DFT (LDA) run on Rh3Te4 [#12] (remark: doubtful: it includes the strain energy of another functional's geometry) finished: formation energy = -0.37 eV/atom
DFT-r2SCAN run on CdPb3Se4 [#139], I4/mmm atomic arrangement finished: density = 7.799 g/cm³, mean distance to the nearest neighbour = 2.954 Å, lattice constant a = 6.092 Å, lattice constant c = 24.09 Å
DD-r2SCANH run on CaCsSbCl6 [#149], +1% (0001) biaxial strain, out-of-plane dimension fixed finished: calculated smallest direct gap = 6.030 eV, median energy of the optical transitions = 10.79 eV
DFT-r2SCAN run on Hg2Cd3MgTe6 [#5] finished: volume = 35.1 Å³/atom